DFT results

| compound | functional | remark | result |
|---|---|---|---|
| amorphous As36Ge27Te37 | r2SCAN+rVV10 | a learned potential made the glass | phonon heat capacity C_v(100 K) in the harmonic approximation 0.193 J/(g K); phonon heat capacity C_v(150 K) in the harmonic approximation 0.227 J/(g K); phonon heat capacity C_v(200 K) in the harmonic approximation 0.242 J/(g K); phonon heat capacity C_v(250 K) in the harmonic approximation 0.250 J/(g K); phonon heat capacity C_v(300 K) in the harmonic approximation 0.255 J/(g K); phonon heat capacity C_v(400 K) in the harmonic approximation 0.259 J/(g K) |
| non-crystalline In–Zn–Sn–O (25.3 at.% In, 11.6 at.% Zn, 4.6 at.% Sn and 58.6 at.% O) | r2SCAN+rVV10 | a learned potential made the glass | phonon heat capacity C_v(100 K) in the harmonic approximation 0.178 J/(g K); phonon heat capacity C_v(150 K) in the harmonic approximation 0.256 J/(g K); phonon heat capacity C_v(200 K) in the harmonic approximation 0.315 J/(g K); phonon heat capacity C_v(250 K) in the harmonic approximation 0.357 J/(g K); phonon heat capacity C_v(300 K) in the harmonic approximation 0.387 J/(g K); phonon heat capacity C_v(400 K) in the harmonic approximation 0.424 J/(g K) |
| non-crystalline Si–Mg–O–N (26.3 at.% Si, 14.8 at.% Mg, 41.8 at.% O and 17.1 at.% N) | r2SCAN+rVV10 | a learned potential made the glass | phonon heat capacity C_v(500 K) in the harmonic approximation 1.00 J/(g K); phonon heat capacity C_v(600 K) in the harmonic approximation 1.06 J/(g K) |
| a-FeCoB (atomic ratio Fe:Co:B = 42:25:33) | r²SCAN | a learned potential made the glass | phonon heat capacity C_v(500 K) in the harmonic approximation 0.551 J/(g K); phonon heat capacity C_v(600 K) in the harmonic approximation 0.564 J/(g K) |